Calculated properties

Compound; Space group; Case; Method; Ta–neighbour distance averaged over the 4 closest atoms [Å]; Nb–neighbour distance averaged over the 4 closest atoms [Å]
TaNbS; P21/m; 2 + 2 superlattice; r2SCAN+D3(BJ); 2.646; 2.652